DFT results

When dicarbonyl(methylcyclopentadienyl)(nitrosyl)molybdenum adsorbed on a full inhibitor layer of acetic acid (bound by AcOH + OH* → C2H3O2* + H2O; 3.4 per nm²) on OH-terminated amorphous SiO2 (4.1 OH nm⁻²) (1.45 nm² supercell, gas pressure 10 Pa) is calculated with transition-state theory on HSE06-D3(BJ)//r2SCAN+rVV10 (remark: not checked against measurements; one patch of a glass that a learned potential made; the slab has a lower form; with estimated vibrations), the log10 of the equilibrium fractional coverage of the molecular (non-dissociated) precursor state at 250 °C, ignoring its reactions is -7.5.

When the reaction C2H5S* → C2H5* + S* at a full inhibitor layer of diethyl sulfide (bound by Et2S → C2H5S* + C2H5*; 2.5 per nm²) on bare ruthenium(0001) (1.57 nm² supercell) is calculated with optB88-vdW//r2SCAN+rVV10 (remark: r2SCAN+rVV10 missed its lab check on layers' densities and losses; the products may lie far above their lowest places), the energy of reaction to the adsorbed products is -0.33 eV.

When the reaction Mo(MeCp)(CO)2(NO) → O* + C8H7MoNO2* (Mo(MeCp)(CO)2(NO) = dicarbonyl(methylcyclopentadienyl)(nitrosyl)molybdenum) at a full inhibitor layer of bis(dimethylamino)dimethylsilane (bound by SiMe2(NMe2)2 → SiC4H12N* + C2H6N*; 1.1 per nm²) on TiN(100) (clean surface) (1.78 nm² supercell, gas pressure 10 Pa) is calculated with transition-state theory on rev-vdW-DF2//r2SCAN+rVV10 (remark: not checked against measurements; from a constrained structure, not a true saddle; its electronic state is in doubt; the rate leaves out the wait in a deeper state, so may be far too fast; the top may be a constrained point on the way into the layer; the top may be too high; with estimated vibrations), the log10 of the net turnover frequency in s⁻¹ at 150 °C, neglecting competing reactions is -2.7 and the log10 of the net turnover frequency in s⁻¹ at 250 °C, neglecting competing reactions is -2.8.

We ran r2SCAN+rVV10 on the reaction Mo(C6H6)2 → C12H11Mo* + H* (by C-H scission) on wurtzite CoO(0001) with 5.7 bridging OH per nm² (a model of cobalt's native oxide) (1.40 nm² cell) (remark: not checked against measurements; a structure isn't fully relaxed) and found that its energy of the adsorbed products relative to the separated reactants is 0.73 eV.

When tricarbonyl(cycloheptatriene)molybdenum adsorbed on a full inhibitor layer of butanal (bound by butanal → C4H7O* + ½ H2; 4.0 per nm²), less one molecule per cell, on bare W(110) (1.48 nm² cell) is calculated with r2SCAN+rVV10 (remark: not checked against measurements; the adsorbed molecule has taken so much charge that it has all but reacted; the inhibitors move aside, over an unknown barrier), the energy of molecular adsorption, with negative values meaning bound is -3.20 eV.

We ran rev-vdW-DF2//r2SCAN+rVV10 on the reaction Ru(dmpd)* + H2 → RuH* + Hdmpd on amorphous Si3N4 with 4.3 NH2 and 4.3 NH per nm², carrying the product of N-H* + Ru(dmpd)2 → N-Ru(dmpd)* + Hdmpd (1.16 nm² supercell) (remark: not checked against measurements; a spin crossing wasn't calculated; its edge-sharing tetrahedra may be unusually reactive; one patch of a glass that a learned potential made; the precursor's own reaction is doubtful; the saddle covers only part of the step; the slab has a lower form) and found that its reaction barrier from the adsorbed state is 0.56 eV and its ETS relative to the separated reactants is 0.46 eV.

We ran transition-state theory on ωB97M-V//r2SCAN+rVV10 on bis(acetylacetonato)dioxomolybdenum adsorbed on a full inhibitor layer of (dimethylamino)trimethylsilane (bound by SiMe3(NMe2) + H* → SiC3H9* + C2H7N; 2.7 per nm²), less one molecule per cell, on OH-terminated amorphous Al2O3 (7.2 OH nm⁻²) (1.11 nm² supercell, gas pressure 10 Pa) (remark: not checked against measurements; crowded by its periodic images; one patch of a glass that a learned potential made; the slab has a lower form; with estimated vibrations) and found that its log10 of the equilibrium fractional coverage of the molecular (non-dissociated) precursor state at 250 °C, ignoring its reactions is -1.5.

We ran transition-state theory on ωB97M-V//r2SCAN+rVV10 on the reaction Mo(CO)6 → Mo(CO)5* + CO on Si(110) at 1 ML H coverage (one H on every top-layer Si) (1.25 nm² supercell, gas pressure 10 Pa) (remark: r2SCAN+rVV10 missed its lab check on sticking probabilities) and found that its log10 of the net turnover frequency in s⁻¹ at 150 °C, neglecting competing reactions is -12.2, its log10 of the net turnover frequency in s⁻¹ at 250 °C, neglecting competing reactions is -9.8, its log10 of the net turnover frequency in s⁻¹ at 350 °C, neglecting competing reactions is -8.1 and its log10 of the net turnover frequency in s⁻¹ at 450 °C, neglecting competing reactions is -6.8.